{"compound": "(101)-oriented alpha-cristobalite SiO₂ with 4.9 Q3 Si-OH surface sites per nm²", "system": "band of the bend of OH bonded to Hf and Si (one mode per cell) at the reacting site before the step O-HfCl3* + tBuOH → O-HfCl2(OtBu)* + HCl (earlier: HfCl4 binds at O-H and loses Cl as HCl), in-plane cell area of 1.6 nm²", "method": "rev-vdW-DF2", "remark": "such values missed their lab check in r2SCAN+rVV10", "band position (harmonic approximation) [cm-1]": 1118}
{"compound": "rutile germanium(IV) oxide", "system": "Bᵢ defect, defect charge of +3", "method": "PBEsol (partly with r2SCAN force constants) + T-matrix", "remark": "not checked against measurements; the defect's scattering is probably a little low; a charged defect's resonance can depend on the cell's size", "f_res,min from the phonon scattering phase shifts, sharp or broad resonance [THz]": 5.9}
{"compound": "WSe2", "system": "recoiling Se atom, 2H polytype, bonded to 3 W, 150-atom cell at 0 K, at r2SCAN+rVV10's lattice, kicked along [0.8 -1 0.2 -0.14], 60° from pointing at a bonded neighbour, on a line that passes 1.5 Å from the Se atom 3.0 Å ahead, one trajectory after a recoil of 15.7 eV", "method": "r2SCAN molecular dynamics", "remark": "may be off, as a trajectory didn't conserve energy well", "E_pot(t = 62.92 fs) − E_pot(perfect crystal) [eV]": 9.02, "E_pot(t = 91.9 fs) − E_pot(perfect crystal) [eV]": 11.97, "E_pot(t = 141.38 fs) − E_pot(perfect crystal) [eV]": 11.52, "E_pot(t = 209.96 fs) − E_pot(perfect crystal) [eV]": 10.53, "E_pot(t = 314.96 fs) − E_pot(perfect crystal) [eV]": 11.01, "E_pot(t = 464.96 fs) − E_pot(perfect crystal) [eV]": 10.15}
{"compound": "Nb₄N₃", "space_group": "I4/mmm, tetragonal", "system": "Pt_Nb defect, most favorable crystallographically distinct site, rich conditions limited only by the pure elements or spontaneous vacancies, no other intermetallics or compounds included", "method": "DFT-r2SCAN", "remark": "not checked against measurements", "heat of solution of bulk platinum at the Nb-rich limit [eV]": 2.73, "heat of solution of bulk platinum at the N-rich limit [eV]": 1.10}